ωB97X-D3(BJ) run on gaseous Sn(OH)(dmamp)⁻, doublet, rearranged, anion of: (1-dimethylamino-2-methyl-2-propoxo)(hydroxo)tin finished: charge on the Sn atom from Hirshfeld population analysis (HPA) = -0.12 e, Hirshfeld ρs(Sn) = 0.86
ωB97X-D3(BJ) run on gaseous SnCl2, name: tin dichloride finished: charge on the Sn atom from Hirshfeld population analysis (HPA) = 0.49 e, Hirshfeld charge on each Cl atom = -0.24 e